r2SCAN meta-GGA gives an In atom (with a share of the trapped electrons; neighbours O at 2.10, 2.17, 2.31 and 2.33 Å; nearest metal Zn at 2.57 Å; 1.66 Å from the defect) at an O vacancy (charge 0; the missing O was bonded to 3 In and 1 Zn; nearest metals In at 1.7 Å, Zn at 1.7 Å, In at 2.3 Å, In at 2.6 Å and Ga at 3.6 Å) in amorphous InGaZnO4 (remark: not checked against measurements; a learned potential made the glass; with the core hole its sign may differ) an initial-state In 1s core-level binding energy shift relative to the In average in the defect-free film of 0.17 eV and an In 1s binding energy shift without final-state effects, relative to the same atom in the absence of the defect of 0.04 eV.

r2SCAN meta-GGA gives an In atom (bonded to 5 O; 3.79 Å from the defect) at interstitial H (charge -1; as a hydroxyl; nearest metals In at 2.6 Å, In at 2.7 Å, In at 3.0 Å, In at 3.1 Å and In at 3.2 Å) in amorphous In2O3 (remark: not checked against measurements; a learned potential made the glass; it may ionize in a larger cell; metals trap two of the electrons, and in HSE06 such forms are almost never as stable as charge +1; includes a lasting rearrangement of the glass; without the cell's charged background, about 0.2 eV higher per unit of positive charge; with the core hole its sign may differ) an initial-state In 1s core-level binding energy shift relative to the In average in the defect-free film of 0.21 eV and an In 1s binding energy shift without final-state effects, relative to the same atom in the absence of the defect of 0.28 eV.

r2SCAN meta-GGA predicts that an In atom (with a share of the trapped electrons; neighbours O at 2.12, 2.15, 2.18 and 2.29 Å; nearest metal Ga at 2.66 Å; 1.68 Å from the defect) at an O vacancy holding one H (charge -1; as H on metal; the missing O was bonded to 3 In and 1 Zn; nearest metals Ga at 1.6 Å, In at 1.7 Å, In at 2.4 Å, Zn at 3.0 Å and In at 3.6 Å) in non-crystalline In–Ga–Zn oxide with [In]:[Ga]:[Zn] = 2:1:1 (remark: not checked against measurements; a learned potential made the glass; metals trap two of the electrons, and in HSE06 such forms are almost never as stable as charge +1; without the cell's charged background, about 0.2 eV higher per unit of positive charge; with the core hole its sign may differ) has an initial-state In 1s core-level binding energy shift relative to the In average in the defect-free film of 0.04 eV and an In 1s binding energy shift without final-state effects, relative to the same atom in the absence of the defect of 0.32 eV.